DFT results

Q: What does r²SCAN give for La2Ni2In (space group P4/mbm)?
A: The formation energy per atom is -0.44 eV per atom.

Q: What does r²SCAN give for orthorhombic CuPt<sub>2</sub>Co (space group Pmmm) (remark: doubtful: it includes the strain energy of another functional's geometry)?
A: The formation energy per atom is -0.17 eV per atom.

Task: estimate the GGA-PBEsol result for BaSrBi5Sb (space group P4/mmm).
Answer: formation energy per atom -0.50 eV per atom

Task: estimate the PBE+D3(BJ) result for trigonal NbNBr (space group P3m1).
Answer: formation energy per atom -0.56 eV per atom